Simulation summary

| Formula | Symmetry | System | Method | Remark | Result |
|---|---|---|---|---|---|
| SiTe2 | P21/c | - | PET-OMat-S (machine-learned potential) | - | cell volume per atom 34.9 Å³ per atom |
| GeBi4Se7 | P-3m1 | - | AM05 | - | calculated bandgap energy 0.39 eV |
| CdZn3S3Te | R3m | - | GGA-PBEsol | - | calculated bandgap energy 0.94 eV |
| CCl3F3Si | C2/m | - | r2SCAN+rVV10 | doubtful | hole effective mass (harmonic mean over directions) 2.498 m_e |
| ZnSnBi2 | I-42d | - | HSE | - | average DOS within approximately ±0.2 eV of the Fermi level 0.021 states/eV per atom |
| Bi3GaS3Te3 | Pm | +2.4% biaxial strain in the (001) plane | rev-vdW-DF2 | - | calculated bandgap energy 0.39 eV |
| BeZnHg4S2Se4 | Cm | - | PET-OMat-S (machine-learned potential) | - | lowest zone-centre optic mode frequency (negative when imaginary) 24.76 cm⁻¹ |
| ZrTaI6 | P-31m | - | rev-vdW-DF2 | doubtful: a missing or small moment may come from starting with too little spin, or none | average DOS within approximately ±0.2 eV of the Fermi level 0.775 states/eV per atom |
| LaPd4Ga | Cmmm | - | PET-OMat-S (machine-learned potential) | without LO-TO splitting | highest Γ-point phonon frequency 233 cm⁻¹ |
| Cd3Hg3TeS3Se2 | Cm | - | SevenNet-l3i5 (machine-learned potential) | - | lowest zone-centre optic mode frequency (negative when imaginary) 19.18 cm⁻¹ |
| WNi8 | I4/mmm | - | GGA-PBEsol | - | lowest zone-centre optic mode frequency (negative when imaginary) 151.8 cm⁻¹ |
| BaMn2As2 | I4/mmm | - | r²SCAN | - | cell volume per atom 23.4 Å³ per atom |